DFT results

When a neutral Ge atom on Al's site in clean AlAs(110) (1.36 nm² cell) is calculated with r²SCAN+rVV10 (remark: this method missed its lab check), the segregation energy from the 6th layer to the outermost layer, negative when segregation is favoured is -0.94 eV, the 6th-to-2nd-layer segregation energy, negative when segregation is favoured is -0.27 eV, the ΔE$_{seg}$(L6→L3), negative for favourable segregation is -0.25 eV and the E$_{seg}$(6→4), negative = favourable is -0.12 eV.
We ran HSE06-D3(BJ)//r²SCAN+rVV10 on a neutral Al atom on Ga's site in +3.0% biaxially strained clean GaAs(110) (1.44 nm² cell) (remark: r2SCAN+rVV10 missed its lab check) and found that its segregation energy from the 6th layer to the outermost layer, negative when segregation is favoured is 0.23 eV, its 6th-to-2nd-layer segregation energy, negative when segregation is favoured is -0.04 eV, its ΔE$_{seg}$(L6→L3), negative for favourable segregation is 0.01 eV and its E$_{seg}$(6→4), negative = favourable is 0.00 eV.